Simulation summary

## NiV2O6 [C2/c], (001) surface, 10.6 Å film
mBEEF results
net magnetic moment μ: 0.2 μB/atom

## ZrMnGe2 [P4/nmm]
hybrid DFT (HSE06) results
net magnetic moment μ: 1.0 μB/atom

## (110)-oriented DyAg2In surface [#225], 4.9 Å film
PBEsol+D3(BJ)+U results
remark: doubtful: the cells may be in different spin or electronic states, so their differences needn't come from the stated change
net magnetic moment μ: 1.3 μB/atom

## LaCoSb<sub>2</sub> [P4/nmm]
r²SCAN+rVV10 results
net magnetic moment μ: 0.3 μB/atom

## CoPt [P4/nmm], (001) facet, 14.4-Å-thick slab
MS1 results
net magnetic moment μ: 1.2 μB/atom

## Ni12ZnGe3 [Im-3m]
DFT (PBEsol) results
net magnetic moment μ: 0.1 μB/atom

## NpSb<sub>2</sub> [Cmce], (110) facet, 8.6-Å-thick slab
SOGGA results
net magnetic moment μ: 1.3 μB/atom

## tetragonal Heusler Rh<sub>2</sub>CoSb, (100) facet, 5.9-Å-thick slab
DFT (r2SCAN) results
remark: doubtful
net magnetic moment μ: 0.6 μB/atom

## ZrVS2Se2 [P2/m], sheet, 1 layer
HSE12 results
net magnetic moment μ: 0.2 μB/atom

## Heusler NbCo2Al [Fm-3m]
DFT-LDA results
net magnetic moment μ: 0.4 μB/atom
experimental value: saturation moment per atom 0.338 μB (at 4.2 or 5 K)

## scheelite HoVO<sub>4</sub>
DFT (r2SCAN) results
net magnetic moment μ: 0.7 μB/atom

## RhPt2Zn [R-3m], (10-10) surface, 7.9 Å film
DFT (PBEsol) results
remark: doubtful
net magnetic moment μ: 0.0 μB/atom

## MnCo<sub>4</sub>Ga<sub>5</sub> [P4/mmm], (110) facet, 5.9-Å-thick slab
DFT (r2SCAN) results
remark: doubtful: the cell isn't fully relaxed
net magnetic moment μ: 0.7 μB/atom

## Fe2CoNi3 [P-3m1], (11-20) surface, 3.7 Å film
DFT (PBEsol) results
net magnetic moment μ: 1.6 μB/atom

## MnRuCoGa [F-43m]
DFT (PBEsol) results
net magnetic moment μ: 0.8 μB/atom

## Mn<sub>2</sub>IrRh<sub>2</sub>PtAlGa [I2<sub>1</sub>2<sub>1</sub>2<sub>1</sub>]
DFT (r2SCAN) results
net magnetic moment μ: 1.1 μB/atom